1. tetragonal NiCu2K2O4 [I4/mmm]: a learned potential, on a structure that the potential relaxed and DFT didn't MLIP-relaxed volume (no DFT relaxation) 15.66 Å³ per atom, formation energy from a machine-learning potential on its own relaxed structure without DFT relaxation -1.124 eV per atom, machine-learned force field energy above the hull of competing phases (MLFF-optimised geometry, not optimised by DFT) 34 meV/atom
2. triclinic Cr2B2O5 [P-1]: r²SCAN+U+rVV10 ρ 3.54 g/cc, energy relative to the most stable decomposition products 124 meV/atom
3. CoMnS2 [P-4m2]: DFT-r2SCAN ρ 3.77 g/cc, cohesive energy 4.26 eV per atom
4. tetragonal Al4Rh3 [P4/mmm]: DFT-PBE heat of formation -0.91 eV per atom
5. monoclinic ScSbO4 [P2/c]: DFT-PBE ρ 5.31 g/cc, energy relative to the most stable decomposition products -118 meV/atom, cohesive energy 5.50 eV per atom
6. NaHgSBr [Pmma]: DFT-PBE heat of formation -0.84 eV per atom
7. Co2TaGa [Fm-3m], transition: Curie: PBE linear response, mean field linear-response mean-field estimate of the Curie point 599 K
8. monoclinic CdLiI3 [Pm]: r²SCAN+rVV10 atomic volume 34.9 Å³ per atom
9. monoclinic LaTlO3 [P21/m]: DFT-HSE06 atomic volume 15.7 Å³ per atom
10. monoclinic Zr2HfO6 [P21/c]: DFT-r2SCAN heat of formation -3.69 eV per atom
11. cubic SnAuMgLi [F-43m], spin polarization neglected: DFT-r2SCAN ρ 7.92 g/cc, cohesive energy 2.91 eV per atom, density of states at the Fermi energy 0.13 per eV per atom
12. Ti6PbBi [Pm-3]: DFT-r2SCAN heat of formation -0.17 eV per atom